Q: What does DFT-HSE06 give for Cu replacing Ga in wurtzite gallium mononitride (charge +1, spin 3/2, about C3v symmetry, nucleus: Ga with 4 N at 1.93 to 1.97 Å, 3.2 Å from the atom with the most spin, mean of 9 alike) (remark: the isotropic part lacks core polarization)?
A: The isotropic ⁶⁹Ga hyperfine coupling a is -22.8 MHz and the axial ⁶⁹Ga hyperfine coupling b (A∥ = a + 2b) is 1.22 MHz.

Task: estimate the PBEsol on HSE06 geometries result for N replacing O in monoclinic gallium sesquioxide (charge +2, spin 1/2, on the O site with 3 Ga at a mean 1.91 Å, about C1 symmetry, nucleus: Ga with 4 O at 1.79 to 1.96 Å, 2.8 Å from the atom with the most spin) (remark: the isotropic part lacks core polarization).
Answer: isotropic ⁶⁹Ga hyperfine coupling a -13.2 MHz and axial ⁶⁹Ga hyperfine coupling b (A∥ = a + 2b) 1.21 MHz